Simulation summary

According to LAK, Ti2SSe2Te in P3m1, trigonal has a N(E) within ~0.2 eV of EF of 0.477 states/eV per atom.

At the r2SCAN level, LiZn7 in P-6m2, hexagonal shows a N(E) within ~0.2 eV of EF of 0.171 states/eV per atom.